With transition-state theory on HSE06-D3(BJ)//r2SCAN+rVV10, we obtain for the ligand transfer F* + CH3COOH → CH3COO* + HF, which hands CH3COO to a top Si atom (originally bonded to 3 O and 1 F) on α-cristobalite SiO$_2$(101) at a surface fluorine density of 4.9 nm⁻² (1.63 nm² cell) (remark: r2SCAN+rVV10 missed its lab check on barriers) a log10 of the rate per vacant site in s⁻¹ for barrier crossing from the gas phase, 1 Torr and 150 °C of -5.8, a log10 of the rate per vacant site in s⁻¹ for barrier crossing from the gas phase, 1 Torr and 250 °C of -4.7, a log10 of the rate per vacant site in s⁻¹ for barrier crossing from the gas phase, 1 Torr and 350 °C of -3.8, a log10 k (k in s⁻¹) at 150 °C, starting from the adsorbed state of 0.7, a log10 k (k in s⁻¹) at 250 °C, starting from the adsorbed state of 2.7 and a log10 k (k in s⁻¹) at 350 °C, starting from the adsorbed state of 4.1.